Simulation summary

gas-phase DI channel e⁻ + BH(OH)2 → 2e⁻ + B(OH)2⁺ + H by B2GP-PLYP-D3(BJ)//ωB97X-D3(BJ) (remark: not checked against measurements) -> Eth (thermochemical, 0 K) 11.19 eV
BMe3 adsorbed on α-quartz SiO2(0001) with 9.7 geminal silanols per nm², non-dissociative adsorption, θ = 0.70 nm⁻² by HSE06-D3//r²SCAN+rVV10 (remark: the same calculation in r2SCAN+rVV10 missed its lab check) -> electronic adsorption energy ΔE_ads, exothermic negative -0.35 eV
gas-phase reaction SeH(vinyl) → SeH2 + C2H2 by PBE0-D3(BJ) (remark: not checked against measurements) -> single-step enthalpy barrier at 298 K 327.9 kJ mol⁻¹, entropy of activation at 298 K and 1 bar (one step) 21 J/(mol K)
gaseous Si(NHtBu)2, name: bis(tert-butylamido)silicon by ωB97M-V without VV10//ωB97X-D3(BJ) -> net dipole moment 1.68 D
amorphous In-Zn-O with In:Zn = 1:1, In atom (bonded to 6 O at 2.13 to 2.26 Å), defect-free quenched configuration #2 by HSE06 on r²SCAN geometries (remark: such values missed their lab check, which had only other elements; a learned potential made the glass) -> ¹¹⁵In C_Q -158 MHz
Al[iPrNC(CH3)NiPr]Cl2 on the (110) face of NiAl exposing both Al and Ni atoms, iPr-amd: N,N'-diisopropylacetamidinate by optB88-vdW//rev-vdW-DF2 (remark: the same calculation in rev-vdW-DF2 missed its lab check on binding energies) -> ΔG of adsorption at 200 °C and a pressure of 10 Pa, harmonic adsorbate model 0.28 eV, ΔG of adsorption at 300 °C and a pressure of 10 Pa, harmonic adsorbate model 0.61 eV, ΔG of adsorption at 400 °C and a pressure of 10 Pa, harmonic adsorbate model 0.93 eV
NbCl2* → NbCl* + Cl* on the Si-terminated NbSi2(10-12) surface by rev-vdW-DF2 (remark: this method puts whole depositions too far uphill; the surface itself rearranges) -> reaction energy relative to isolated adsorbed species, without coadsorbate interactions -0.12 eV
gas-phase reaction BH2(NHMe) → BH + MeNH2 by transition-state theory on r²SCAN-D4//PBE0-D3(BJ) (remark: not checked against measurements; the saddle lies below the separated products; the program warned about an electronic state) -> log10(k∞/s⁻¹) at 200 °C -40.7, log10(k∞/s⁻¹) at 300 °C -30.5, log10(k∞/s⁻¹) at 400 °C -23.4
unfunctionalized TiN(100), ordered monolayer of the phosphonic acid C12H27O3P (R-PO(OH)2 → RPO3H* + ½ H2, R = dodecyl) by BEEF-vdW on rev-vdW-DF2 geometries (remark: this kind of calculation missed its lab check) -> energetically most favorable coverage on a per-molecule basis (out of 3.2, 3.74 and 4.48) 3.20 molecules/nm²
amorphous In-Ga oxide (In:Ga = 1:5), O atom (bonded to 1 In and 2 Ga; 3.72 Å from the defect) at an O vacancy (charge 0; the missing O was bonded to 3 Ga; nearest metals Ga at 1.4 Å, Ga at 1.5 Å, Ga at 2.3 Å, Ga at 2.7 Å and Ga at 3.4 Å) by DFT (r2SCAN) (remark: such values missed their lab check; a learned potential made the glass; includes a lasting rearrangement of the glass) -> ¹⁷O quadrupolar coupling constant C_Q 4.82 MHz, quadrupole asymmetry parameter η 0.81
RuAl intermetallic (Pm-3m), Mn substituting for Al at the (112) antiphase boundary, 1/2[11-1] shift, after a sideways translation away from the ideal geometry by RPBE on r²SCAN geometries (remark: not checked against measurements) -> ΔE_seg (site adjacent to the fault plane, nearest position, negative = segregation favored) -0.141 eV
gas-phase reaction Ge(NEtMe)4 → GeH(NEtMe)3 + MeN=CHMe by ωB97M-V//PBE0-D3(BJ) (remark: not checked against measurements) -> single-step enthalpy barrier at 298 K 293.4 kJ mol⁻¹, one-step activation free energy at 298 K and 1 bar 292 kJ mol⁻¹, one-step activation free energy at 500 K and 1 bar 291 kJ mol⁻¹, one-step activation free energy at 700 K and 1 bar 289 kJ mol⁻¹